monoclinic PdRhO₄ (space group P2₁/c) / DFT-r2SCAN / shear modulus 101 GPa / Young's modulus 263 GPa / Poisson ratio 0.30 / density 7.27 g/cm³ / hydrostatic bulk modulus 214 GPa / universal anisotropy index 1.6
trigonal CaAgAu₂Zn₂ (space group P3̄m1) / DFT-r2SCAN / unscreened plasma energy of free electrons 6.24 eV / least unscreened plasma energy over polarisations 4.78 eV / lowest plasmon 3.30 eV / width of clear window above plasmon 0.00 eV / plasmonic quality −ε1/ε2 at 633 nm 0.71 / sunlight absorbed by an opaque piece 25 %
Ba3Mg2 (space group P-3m1) / DFT-r2SCAN / unscreened plasma energy of free electrons 2.53 eV / lowest plasmon 7.19 eV / plasmonic quality −ε1/ε2 at 633 nm 0.03 / sunlight absorbed by an opaque piece 47 % / daylight through a 10 nm film 42 % / width of hyperbolic range 0.00 eV
monoclinic K₂Mn₂O₃ (space group P2₁/c) / r2SCAN+U / bulk modulus 68 GPa
V2CrRu3 (space group Cmmm) / DFT-r2SCAN / site moments (V) 0.49 μB / site moments (Cr) 2.80 μB
hexagonal MnP₂O₇ (space group P6₃/m) / r2SCAN+U / nearest neighbours (P–O) 1.52 Å / nearest neighbours (Mn–O) 1.88 Å
LaCe2CuN4 (space group Cmcm) / DFT-r2SCAN / calculated band gap 1.25 eV
hexagonal BaThN₂ (space group P6₃/mmc) / r2SCAN with spin–orbit coupling / valence spin splitting 0.00 meV / valence spin splitting coefficient α 0.00 eV Å / conduction spin splitting 0.00 meV / conduction spin splitting coefficient α 0.00 eV Å
tetragonal LuCoGa₅ (space group P4/mmm) / DFT-r2SCAN / elastic constant (C11) 198 GPa / elastic constant (C12) 40.2 GPa / elastic constant (C13) 61.0 GPa / elastic constant (C33) 191 GPa / elastic constant (C44) 58.2 GPa / elastic constant (C66) 50.8 GPa
cubic Er₂Ru₂O₇ (space group Fd3̄m) / DFT-r2SCAN / bulk over shear modulus 2.16 / longitudinal sound speed 6.44 km/s / transverse sound speed 3.45 km/s / mean sound speed 3.85 km/s / Debye temperature 506 K / minimum lattice thermal conductivity 1.4 W/(m K)
C14H14Cl2Sn (space group C2/c) / r2SCAN+rVV10 / mean electron effective mass 3.10 m_e
monoclinic NbW₂Mo₈ (space group C2/m) / DFT-r2SCAN / colour CIELAB (L*) 81 / colour CIELAB (a*) 2 / colour CIELAB (b*) -1 / colour CIELAB (C*) 2
monoclinic SrCuAsSe₃ (space group P2₁/m) / DFT-r2SCAN / mean Bader basin volume (Sr) 19.5 Å³ / mean Bader basin volume (Cu) 13.6 Å³ / mean Bader basin volume (As) 17.3 Å³ / mean Bader basin volume (Se) 30.8 Å³
monoclinic KH₂PO₄ (space group Cc) / DFT-r2SCAN / hole mass (at 24° from a) 23 m_e / hole mass (along b) 48 m_e
monoclinic Au₂Zn₈Sn (space group C2/m) / DFT-r2SCAN / electrons per atom (filled shells, Sn 5p) 3.2 / band centre from the Fermi level (filled shells, Sn 5p) -3.32 eV
monoclinic Co₃Ir₇ (space group C2/m) / DFT-r2SCAN / net magnetic moment 0.00 μB/atom
monoclinic Li₃BiBr₆ (space group C2) / r2SCAN+rVV10 / energy above hull 5 meV/atom / cohesive energy 2.99 eV/atom / density 4.50 g/cm³ / formation energy with spin-orbit coupling -1.322 eV/atom
RbReO3S (space group P21/c) / DFT-HSE06 / calculated band gap 3.87 eV
hexagonal ZrCu₅ (space group P6/mmm) / DFT-r2SCAN / electrons per atom (filled shells, Zr 4d) 3.2 / band centre from the Fermi level (filled shells, Zr 4d) -2.37 eV / electrons per atom (filled shells, Cu 3d) 9.7 / band centre from the Fermi level (filled shells, Cu 3d) -3.29 eV
tetragonal Zr₅Cd₃ (space group P4/mmm) / DFT-r2SCAN / plasma frequency 3.75 eV / rms Fermi velocity 3.83 ×10⁵ m/s / resistivity times mean free path 15.0 ×10⁻¹⁶ Ω m² / lowest plasma frequency 2.26 eV / highest plasma frequency 4.30 eV / resistivity times mean free path along best axis 10.9 ×10⁻¹⁶ Ω m²
hexagonal Y₃CoGa₃Sn₂ (space group P6̄2m) / DFT-r2SCAN / resistivity times mean free path along worst axis 29.7 ×10⁻¹⁶ Ω m² / spin polarisation of current 42 %
orthorhombic CsPaB₂O₆ (space group Pmn2₁) / r2SCAN shifted to the HSE06 gap / refractive index at 589 nm (along a) 1.68 / refractive index at 589 nm (along b) 1.71 / refractive index at 589 nm (along c) 1.71
orthorhombic SrCaMgAs₂ (space group Cmc2₁) / r2SCAN+rVV10 shifted to the HSE06 gap / calculated onset above band gap 0.57 eV / onset of direct absorption at 10 per μm 2.75 eV / direct absorption at 589 nm 1.0 per μm / efficiency of an ideal solar cell 0.5 μm thick by direct absorption 16.2 %
hexagonal YZr₅ (space group P6̄2m) / DFT-r2SCAN / elastic constant (C11) 141 GPa / elastic constant (C12) 49.1 GPa / elastic constant (C13) 53.8 GPa / elastic constant (C33) 150 GPa / elastic constant (C44) 37.0 GPa